Computed values

formula  symmetry  system  theory  result
Cu3Ni2Ru  Pm  +1% equibiaxial strain in (010)  MACE-MPA-0 (machine-learned potential)  energy relative to the unstrained cell 2.325 meV/atom; mean in-plane stress, positive in tension 3.071 GPa
LaCsSTe  R3m  -3.6% equibiaxial strain in (0001)  PBEsol  energy relative to the unstrained cell 19.79 meV/atom; mean in-plane stress, positive in tension -2.420 GPa
GaAl5In2Te4S4  Cm  +1.2% equibiaxial strain in (100)  PET-OMAD-S+D3(BJ) (machine-learned potential)  energy relative to the unstrained cell 1.498 meV/atom; mean in-plane stress, positive in tension 0.802 GPa
epsilon-Ti2N  P42/mnm  +1.2% biaxial strain in the (100) plane  PET-OMAD-S (machine-learned potential)  energy relative to the unstrained cell 0.153 meV/atom; mean in-plane stress, positive in tension 4.445 GPa
TiCo  Pm-3m  -1.2% uniaxial strain along [111]  MEAM (force field)  energy relative to the unstrained cell 1.750 meV/atom; uniaxial stress, positive in tension -3.784 GPa
SnSi2O6  C222  -2.4% biaxial strain in the (001) plane  rigid-ion Morse (force field)  energy relative to the unstrained cell 5.918 meV/atom; mean in-plane stress, positive in tension -2.358 GPa
ordered PbS0.5Se0.5  -  free-standing 2D crystal, biaxial in-plane strain ε = +0.8%  r²SCAN  energy relative to the unstrained cell 1.094 meV/atom; mean in-plane stress, positive in tension 0.494 N/m
Sc5Ge3  P63/mcm  (0001) in-plane biaxial strain of +3%, no out-of-plane cell relaxation  HSE06  energy relative to the unstrained cell 28.01 meV/atom; mean in-plane stress, positive in tension 6.940 GPa
AgCu7  P-6m2  (10-10) in-plane biaxial strain of +1.5%, no out-of-plane cell relaxation  MACE-MPA-0 (machine-learned potential)  energy relative to the unstrained cell 4.679 meV/atom; mean in-plane stress, positive in tension 3.728 GPa
NiCo3Ir  Imm2  (010) in-plane biaxial strain of +2%, no out-of-plane cell relaxation  PET-OMat-S (machine-learned potential)  energy relative to the unstrained cell 11.29 meV/atom; mean in-plane stress, positive in tension 7.623 GPa
Ga2Al2In2Te5Se  Cm  uniaxial [010] strain of +4.5%, laterally clamped  rev-vdW-DF2  energy relative to the unstrained cell 11.51 meV/atom; uniaxial stress, positive in tension 2.574 GPa
chalcopyrite copper aluminum disulfide  -  +0.5% equibiaxial strain in (001)  PET-MAD-S 1.6 (machine-learned potential)  energy relative to the unstrained cell 0.248 meV/atom; mean in-plane stress, positive in tension 0.442 GPa